Compound & Space group & Case & Theory & Remark & Result \\
\hline
clean a-HfO2 & - & etch step CCl4(g) → CCl3 (near the surface, with no covalent bond to it) + Cl (on 1 Hf), where the CCl3 is held as a cation (CCl4 breaking its C-Cl bond), surface area of 1.19 nm² per cell & r²SCAN+rVV10 & one patch of a glass that a learned potential made & TS Bader partial charge on the reacting O atom -1.34 e; TS Bader partial charge on the reacting Hf atom 2.68 e; TS Bader partial charge on the reacting C atom 0.48 e; TS Bader partial charge on the reacting Cl atom -0.60 e \\
reaction Co(EtCp)2* → Co(EtCp)* + (EtCp)* on Al/Co-terminated CoAl(110) & - & - & optB88-vdW//rev-vdW-DF2 & this method puts whole depositions too far uphill & reaction energy E_rxn, non-interacting separate adsorbates -1.38 eV \\
antipolar orthorhombic (Pbca) Hf0.5Zr0.5O2 with Si on 6.25% of the cation sites & - & clamped to the polar phase's (111) plane at +1% biaxial strain, in its own lowest orientation, one quasi-random Hf15Zr15Si2O64 cell & r²SCAN+rVV10 & not checked against measurements; the monoclinic phase is strongly distorted & E_rel (reference: monoclinic film) -8.3 meV per formula unit \\
ZrSi & Cmcm & Si excess of 0.2 at.% & RPBE + dilute-defect thermodynamics & the same calculation in r2SCAN missed its lab check on diffusion in compounds; a lower path may exist & effective activation energy for diffusion via Si vacancies along the b axis at 300 °C (formation + migration) 8.29 eV; effective activation energy for diffusion via Zr vacancies along the b axis at 300 °C (formation + migration) 5.15 eV; total effective activation energy Qb for diffusion parallel to the b axis by the Si antisite/vacancy defect pair at 300 °C, sum of formation and migration terms 3.58 eV; total effective activation energy Qb for diffusion parallel to the b axis by the Zr antisite/vacancy defect pair at 300 °C, sum of formation and migration terms 13.87 eV; Q_eff for b-axis diffusion via divacancies at 300 °C, E_f + Em 6.35 eV; effective activation energy for diffusion via Si interstitials along the b axis at 300 °C (formation + migration) 5.40 eV \\
bare (100) face of TiN & - & reaction MoCl5 → MoCl4* + Cl* at a full inhibitor layer of hexafluoroacetylacetone (enol) (bound by Hhfac → C5HO2F6* + ½ H2; 2.8 per nm²), A = 1.78 nm² per cell & r²SCAN+rVV10 & not checked against measurements; a product has no bond to the surface, and might desorb; other bonds change too & energy change of reaction from isolated reactants to adsorbed products -1.29 eV \\
Si0.5Ge0.5(100)-(2×1):H with one H per dimer atom & - & O atom (in C2H2F3O2; bonded to H and C) of reacted CF3COOH (turned into C2H2F3O2 (with H from the slab, on Si)), θ = 0.82 nm⁻² & r²SCAN+rVV10 & one random arrangement of the alloy; other products may be lower & bonded O–H distance 0.97 angstrom; bonded O–C distance 1.39 angstrom; height above the topmost non-hydrogen atom of the adsorbate-free surface 1.4 angstrom \\
amorphous InGaZnO4 of low density (5.24 g/cm³) & - & O atom (of a hydroxyl; neighbours In at 2.02 Å (which has 4 O), In at 2.12 Å (5 O); H at 0.996 Å; 1.0 Å from the defect) at interstitial H (charge +1; as a hydroxyl; nearest metals Zn at 2.4 Å, In at 2.5 Å, In at 2.7 Å, In at 2.7 Å and Zn at 3.6 Å) & DFT (r2SCAN) & such values missed their lab check; a learned potential made the glass & ¹⁷O quadrupolar coupling constant C_Q 6.94 MHz; ηQ 0.31 \\
amorphous Si3N4 with 4.3×10¹⁴ cm⁻² NH2 and 4.3×10¹⁴ cm⁻² NH & - & reaction [C2F3O2]* + HfCp(NMe2)3 → NMe2* + [C2F3O2]Hf(C5H5)(NMe2)2 (HfCp(NMe2)3 = (cyclopentadienyl)tris(dimethylamido)hafnium) at a full inhibitor layer of CF3COOH (bound by CF3COOH + NH2* → C2O2F3* + NH3; 3.4 per nm²), less one molecule per cell,, 1.16 nm² slab cell, gas phase at 10 Pa & transition-state theory on HSE06-D3(BJ)//r²SCAN+rVV10 & not checked against measurements; a higher saddle may lie on the way; an unconfirmed saddle; its edge-sharing tetrahedra may be unusually reactive; one patch of a glass that a learned potential made; the slab has a lower form; with estimated vibrations & log10 of the surface reaction rate constant relative to the adsorbed state, k in s⁻¹, T = 250 °C -24.9 \\
amorphous Al2O3 with 7.2 OH/nm² & - & reaction Mo(CO)6 → Mo(CO)5* + CO at a full inhibitor layer of aniline (bound by aniline + OH* → C6H6N* + H2O; 4.5 per nm²), less one molecule per cell,, A = 1.11 nm² per cell & r²SCAN+rVV10 & not checked against measurements; one patch of a glass that a learned potential made; the slab has a lower form & energy change of reaction from isolated reactants to adsorbed products 1.82 eV; overall energy change of reaction from isolated reactants to isolated products 1.99 eV \\
the reaction CH3C(C)CH3* → CH3C(C)CH2* + H* on Mo(110) & - & - & rev-vdW-DF2 & - & C-H bond length in the transition state (breaking bond) 1.45 angstrom; imaginary frequency of the transition state (magnitude, rigid slab) 874 1/cm; Q_ads^TS (Bader, net) -1.12 e; zero-point energy contribution to the forward activation barrier -0.13 eV \\
wurtzite AlN with Ca on 8.33% of the cation sites and Zr on 8.33% of the cation sites & - & stress-free, one quasi-random Al40Ca4Zr4N48 cell, single domain & DFT (LDA) & not checked against measurements & e33 piezoelectric coefficient 1.93 C/m²; e31 piezoelectric coefficient -0.72 C/m²; e15 piezoelectric coefficient -0.40 C/m²; e31,eff of a substrate-clamped thin film -1.59 C/m² \\
HNEt2 adsorbed on amorphous SiO2 with 4.1 OH per nm² & - & coverage 0.69 per nm², intact & r²SCAN+rVV10 & one small patch, and a learned potential made the glass; the surface is metastable, as it has a lower form; at best metastable, as a reacted form is lower in r2SCAN+rVV10 & slab deformation energy 0.37 eV; deformation energy of the adsorbate 0.09 eV; interaction energy of the deformed adsorbate and surface -1.54 eV; E_ads,nl (nonlocal dispersion part of the adsorption energy) -0.34 eV \\
amorphous In-Ga-Zn oxide (In:Ga:Zn = 1:4:1) & - & O atom (bonded to 3 Ga; 2.86 Å from the defect) at an O vacancy (charge 0; the missing O was bonded to 1 In and 1 Ga; nearest metals Ga at 1.6 Å, In at 1.7 Å, Ga at 2.8 Å, Zn at 3.0 Å and Ga at 3.7 Å) & LAK on r²SCAN geometries & such values missed their lab check; a learned potential made the glass & ¹⁷O quadrupolar coupling constant C_Q 5.04 MHz \\
reactant complex of the gas-phase oxidative addition Ir(C2H4)(acac) + H2O → IrH(C2H4)(acac)(OH) & - & singlet; acac: acetylacetonate & ωB97X-D3(BJ) & - & S − S(separated reactants) at 298 K and 1 bar -143.9 J/(mol K); Hirshfeld charge of the first reactant fragment -0.24 e \\
chlorine-on-oxygen substitutional defect in amorphous indium-gallium-zinc oxide (In:Ga:Zn molar ratio of 1:2:1) & - & O site, d(O–Ga) = 1.95, 1.98 Å, d(O–Zn) = 2.03 Å and d(O–In) = 2.16 Å in the defect-free cell & DD-PBE0 & a learned potential made the glass; not checked against measurements; one site in one model & transition level ε(-/+) measured down from the CBM -0.10 eV \\
gas-phase reaction Si(CH3)3(OCH3) + SiH(NH2)3 → SiH(CH3)3 + Si(NH2)3(OCH3) & - & second reactant: a molecular model of a hydride on nitride; surface modeled: silicon nitride & ωB97M-V//ωB97X-D3(BJ) & not checked against measurements & activation enthalpy at 298 K relative to the separated reactants on the singlet surface 103.7 kJ mol⁻¹ \\
non-crystalline HfO2 layer over a non-crystalline Al2O3 underlayer & - & Hf atom (bonded to 5 O at 1.99 to 2.12 Å; 2.4 Å from the defect's centre; 0.4 Å into the amorphous HfO2 from the interface) at an O vacancy (charge 0; 1.9 Å into the amorphous Al2O3 from the interface) in a stack & HSE06 ΔSCF & atoms' shifts narrowly missed their lab check; one small model of the interface; the frozen core made Hf's shifts 21% too large in test molecules & change in the same atom's Hf 4f binding energy on introducing the defect -0.40 eV \\
gaseous ScCp⁺ & - & cation of: (cyclopentadienyl)scandium & ωB97M-V//ωB97X-D3(BJ) & - & GS spin multiplicity 2 \\
gaseous AuCl⁺ & - & doublet, cation of: gold monochloride & ωB97X-D3(BJ) & - & q_Hirshfeld(Au) 0.72 e; q_Hirshfeld(Cl) 0.28 e; Hirshfeld Nα − Nβ for the Au atom 0.18; Hirshfeld Nα − Nβ for the Cl atom 0.82 \\
isolated neutral O–Ru atom pair & - & most stable electronic state found & scalar-relativistic r²SCAN & - & E_HOMO at R = 0.15 Å -5.94 eV; E_HOMO at R = 0.2 Å -3.71 eV; E_HOMO at R = 0.25 Å -3.78 eV; E_HOMO at R = 0.3 Å -3.98 eV; E_HOMO at R = 0.35 Å -4.20 eV; E_HOMO at R = 0.4 Å -4.15 eV \\
an extra Al atom in porous organosilicate glass (SiCOH) with two methyl groups to three Si & - & charge +2, mean over cells' lowest sites & DFT (r2SCAN) & this method missed its lab check; the glass is a bond-switching model & minimum interatomic distance to Al 1.92 angstrom \\
wet-etch step in which HF in water breaks the Si-Ge bond of the SiGe cluster model Si(GeH3)(OH)2-GeH3 & - & 3 additional explicit H₂O, etchant at 1 mol L⁻¹, associative reaction path & PBE0-D3(BJ)/SMD//B3LYP-D4 & this method missed its lab check; the vibrations don't confirm a saddle & ΔG_TS2 relative to the free reactants (Si-Ge breaking, T = 25 °C) 55.0 kJ mol⁻¹ \\
ZB InP & - & Al_i & hybrid DFT (HSE06) & a lower state may be missing; this method missed its lab check on levels & FWHM at 300 K of the luminescence from hole capture by a centre of charge +2 0.23 eV \\
polar orthorhombic (space group No. 29) Hf0.5Zr0.5O2 co-substituted with Al (3.12% of cation sites) and Sc (3.12% of cation sites) plus compensating O-site vacancies (1.56% of O sites) & - & mechanically free, single Hf15Zr15AlScO63 SQS, monodomain, long axis as 1, polarization as 3, sign of P taken from the fluorite reference & r²SCAN+rVV10 & not checked against measurements & e33 piezoelectric coefficient -1.46 C/m²; e31 piezoelectric coefficient -1.67 C/m²; e32 piezoelectric coefficient -1.60 C/m²; e15 piezoelectric coefficient -0.21 C/m²; e24 piezoelectric coefficient 0.71 C/m² \\
Me-amd adsorbed on Al/Ni-terminated NiAl(110) precovered with 4.3 CN per nm² & - & 0.94 nm² cell, Me-amd: N,N'-dimethylacetamidinate & optB88-vdW//rev-vdW-DF2 & the same calculation in rev-vdW-DF2 missed its lab check on clean surfaces; the layer rearranges into a higher form than its reference, and a lower one may exist; the search may have missed a lower arrangement of the layer & ΔEf (vs. CH4(g), NH3(g), H2(g)) 2.70 eV; change in adsorption energy relative to the clean surface (positive = weaker binding) -0.28 eV \\
a-In-Ga-O (cation ratio In:Ga = 1:1) & - & O atom (bonded to 2 In and 1 Ga; 2.46 Å from the defect) at an O vacancy holding one H (charge -1; as H on metal; the missing O was bonded to 1 In and 2 Ga; nearest metals In at 1.5 Å, Ga at 1.7 Å, Ga at 2.7 Å, Ga at 3.5 Å and In at 3.7 Å) & HSE06 on r²SCAN geometries & such values missed their lab check; a learned potential made the glass; metals trap two of the electrons, and in HSE06 such forms are almost never as stable as charge +1 & ¹⁷O quadrupolar coupling constant C_Q 4.82 MHz \\
amorphous In-Ga-Zn oxide (In:Ga:Zn = 3:2:1) & - & O atom (bonded to 1 In, 1 Ga and 2 Zn; 3.16 Å from the defect) at interstitial H (charge +1; as a hydroxyl; nearest metals In at 2.5 Å, In at 2.7 Å, In at 2.7 Å, In at 2.9 Å and Ga at 2.9 Å) & HSE06 on r²SCAN geometries & such values missed their lab check; a learned potential made the glass & ¹⁷O quadrupolar coupling constant C_Q -2.54 MHz \\
tetragonal BaTiO3 & - & B_Ba, atoms exchanged with reservoirs of the pure elements & hybrid DFT (HSE06) & the perfect host is probably unstable at 0 K; not checked against measurements & formation energy with the Fermi level at midgap 2.15 eV; preferred defect charge q with the electron chemical potential at mid-gap 1 e; defect formation energy at the valence band maximum (q = +1) 0.47 eV; defect formation energy at the valence band maximum (q = 0) 3.80 eV \\
O_i in a-In-Ga-Zn-O (In:Ga:Zn = 4:1:1) & - & site that forms a peroxide in charge state 0, with O–In bond lengths of 2.15 and 2.37 Å for one O and 2.15, 2.28 and 2.38 Å for the other & DFT (r2SCAN) & a learned potential made the glass; not checked against measurements, and a related check on crystals missed; one site in one model & transition level ε(2-/0) measured from the VBM 0.75 eV \\
reaction Ir(acac)(CO)2* → Ir(acac)(CO)* + CO* on Al/Ir-terminated IrAl(110) & - & acac: acetylacetonate & r²SCAN+rVV10//rev-vdW-DF2 & this method puts whole depositions too far uphill & reaction energy E_rxn, non-interacting separate adsorbates -0.71 eV \\
amorphous In2O3 & - & O atom (bonded to 4 In; 3.23 Å from the defect) at an O vacancy (charge +2; the missing O was bonded to 3 In; nearest metals In at 2.5 Å, In at 2.9 Å, In at 3.2 Å, In at 3.6 Å and In at 3.8 Å) & DFT (r2SCAN) & not checked against measurements; a learned potential made the glass; includes a lasting rearrangement of the glass; without the cell's charged background, about 0.2 eV higher per unit of positive charge; with the core hole its sign may differ & O 1s binding energy shift in the initial-state approximation, relative to the O mean in the pristine film 0.56 eV; ΔEB(O 1s, initial state) with respect to the same site in the defect-free cell -0.02 eV \\
2D heterojunction of monolayer BN and polar α-In2Se3-structured monolayer In2Te3 & - & √3×√3 on 1×1 cells, rotated by 30°, the polar layer strained to fit, the polar layer's dipole towards BN, which lies on its fourfold side & rev-vdW-DF2 & not checked against measurements & valence band edge Ev relative to the vacuum above the top surface -4.599 eV; CBM vs. vacuum (top surface) -3.989 eV \\